Simulation summary

r²SCAN gives Ca2IrCu2 [C2/c] a mean Bader charge (Ca) of 1.33 e, a mean Bader charge (Ir) of -1.64 e and a mean Bader charge (Cu) of -0.51 e.